Calculated properties

* Fr2HfTe3O12 (space group R-3m, #166): DFT (r2SCAN) mean Fr Bader volume 37.3 Å3, mean Hf Bader volume 9.8 Å3, mean Te Bader volume 8.4 Å3, mean O Bader volume 14.1 Å3
* La2Co4Ge3P (space group P4mm, #99): DFT (r2SCAN) mean La Bader volume 20.6 Å3, mean Co Bader volume 13.3 Å3, mean Ge Bader volume 18.3 Å3, mean P Bader volume 18.4 Å3
* AgCuFeF6 (space group C2/c): r2SCAN+U mean Ag Bader volume 20.0 Å3, mean Cu Bader volume 9.0 Å3, mean Fe Bader volume 7.3 Å3, mean F Bader volume 14.4 Å3
* WPt2Zn (space group P4/mmm, #123): DFT (r2SCAN) mean W Bader volume 13.2 Å3, mean Pt Bader volume 17.5 Å3, mean Zn Bader volume 10.8 Å3
* Bi2InNbO7 (space group Imma, #74): DFT (r2SCAN) mean Bi Bader volume 17.5 Å3, mean In Bader volume 12.0 Å3, mean Nb Bader volume 8.9 Å3, mean O Bader volume 13.6 Å3
* La2MgRh5B2 (space group P4/mbm, #127): DFT (r2SCAN) mean La Bader volume 18.1 Å3, mean Mg Bader volume 6.2 Å3, mean Rh Bader volume 19.7 Å3, mean B Bader volume 8.1 Å3
* SrZnGe (space group P-6m2): DFT (r2SCAN) mean Sr Bader volume 20.4 Å3, mean Zn Bader volume 22.0 Å3, mean Ge Bader volume 31.5 Å3
* Ga2GeO4 (space group Ama2, #40): DFT (r2SCAN) mean Ga Bader volume 9.1 Å3, mean Ge Bader volume 20.7 Å3, mean O Bader volume 15.9 Å3
* Cr2PdPt9 (space group P4/mmm, #123): DFT (r2SCAN) mean Cr Bader volume 9.4 Å3, mean Pd Bader volume 13.7 Å3, mean Pt Bader volume 16.3 Å3
* BaAg2Sn2 (space group C2/m, #12): DFT (r2SCAN) mean Ba Bader volume 28.2 Å3, mean Ag Bader volume 24.2 Å3, mean Sn Bader volume 29.3 Å3
* TeO2 (space group Fdd2, #43): DFT (r2SCAN) mean Te Bader volume 18.2 Å3, mean O Bader volume 14.8 Å3
* Co3Cr3Te2O16 (space group Cm, #8): r2SCAN+U mean Co Bader volume 7.3 Å3, mean Cr Bader volume 7.2 Å3, mean Te Bader volume 8.9 Å3, mean O Bader volume 12.3 Å3
* Sc5HfC4 (space group C2/m, #12): DFT (r2SCAN) mean Sc Bader volume 13.4 Å3, mean Hf Bader volume 11.6 Å3, mean C Bader volume 17.8 Å3
* Sr2TaNb4O9 (space group P4/mmm, #123): DFT (r2SCAN) mean Sr Bader volume 16.9 Å3, mean Ta Bader volume 9.6 Å3, mean Nb Bader volume 12.3 Å3, mean O Bader volume 12.7 Å3
* Au8ZnIn2 (space group Immm, #71): DFT (r2SCAN) mean Au Bader volume 20.3 Å3, mean Zn Bader volume 10.8 Å3, mean In Bader volume 17.0 Å3
* C16H13Cl5CoN4 (space group P-1, #2): r2SCAN+rVV10 mean Co Bader volume 12.6 Å3, mean C Bader volume 9.7 Å3, mean N Bader volume 13.2 Å3, mean H Bader volume 4.8 Å3, mean Cl Bader volume 32.3 Å3
* Hf2MnGa3 (space group P63/mmc, #194): DFT (r2SCAN) mean Hf Bader volume 16.5 Å3, mean Mn Bader volume 14.5 Å3, mean Ga Bader volume 17.1 Å3
* SrRhZn11 (space group C2/m): DFT (r2SCAN) mean Sr Bader volume 17.8 Å3, mean Rh Bader volume 19.0 Å3, mean Zn Bader volume 15.4 Å3
* Gd3OsAl3Ge2 (space group P-62m): DFT (r2SCAN) mean Gd Bader volume 17.8 Å3, mean Os Bader volume 37.9 Å3, mean Al Bader volume 10.7 Å3, mean Ge Bader volume 29.3 Å3
* Nb2B (space group I4/mcm): DFT (r2SCAN) mean Nb Bader volume 14.7 Å3, mean B Bader volume 11.8 Å3
* Na4LiOsO6 (space group C2/m, #12): DFT (r2SCAN) mean Na Bader volume 7.7 Å3, mean Li Bader volume 3.5 Å3, mean Os Bader volume 9.5 Å3, mean O Bader volume 15.3 Å3
* CuMgP2O7 (space group P21/c): r2SCAN+U mean Cu Bader volume 10.2 Å3, mean Mg Bader volume 4.8 Å3, mean P Bader volume 2.7 Å3, mean O Bader volume 14.0 Å3
* PtSnSe4 (space group P2/m): r2SCAN+rVV10 mean Pt Bader volume 17.8 Å3, mean Sn Bader volume 16.8 Å3, mean Se Bader volume 27.0 Å3
* Ba3Al2Bi4 (space group C2/c, #15): r2SCAN+rVV10 mean Ba Bader volume 31.5 Å3, mean Al Bader volume 13.9 Å3, mean Bi Bader volume 54.4 Å3